First-principles data

At the PBEsol level, a (100) superlattice of rutile TiO2 and HfO2 (1 and 3 cation planes in turn, stress-free, space group P2, the ideal rutile cell's axes, single domain at 0 K and fixed strain) (remark: the same calculation in r2SCAN+rVV10 missed its lab check; undoped rutile TiO2 comes out much too soft) shows a mean static permittivity of 29.4, a static permittivity normal to the layers of 30.0, a static permittivity along a of 30.0, a static permittivity along b of 31.0 and a static permittivity along c of 27.0.